First-principles data

crystal  space group  case  method  remark  result
GaN (gallium nitride)  -  W_i defect, spin-1/2 center with charge +3, near-Cs symmetry  PBEsol on HSE06 geometries  -  total spin population on the Ga atoms 0.07 electrons; total spin population on the N atoms 0.19 electrons; total spin population on the W atoms 0.74 electrons
InGaZnO4 (IGZO)  P2/m  nearest-neighbor H_i–O_i pair, row-ordered Ga/Zn, q = 0, S = 1/2, approximately C1 symmetry  HSE  this charge is never the stable one  total spin population on the Ga atoms -0.01 electrons; total spin population on the H atoms 0.00 electrons; total spin population on the In atoms 0.00 electrons; total spin population on the O atoms 1.00 electrons; total spin population on the Zn atoms 0.01 electrons
β-gallium oxide  C2/m  nearest-neighbor N_O–N_O pair, defect charge +1, electron spin 1/2, O site with 3 bonds to Ga averaging 1.87 Å plus O site with 3 bonds to Ga averaging 1.87 Å, symmetry close to C2h  PBEsol on HSE06 geometries  this charge is never the stable one  total spin population on the Ga atoms 0.10 electrons; total spin population on the N atoms 0.69 electrons; total spin population on the O atoms 0.21 electrons
GaP (gallium phosphide)  -  nearest-neighbor V_Ga–V_P pair, spin-1/2 center with charge +1, near-Cs symmetry  HSE  -  total spin population on the Ga atoms 0.08 electrons; total spin population on the P atoms 0.92 electrons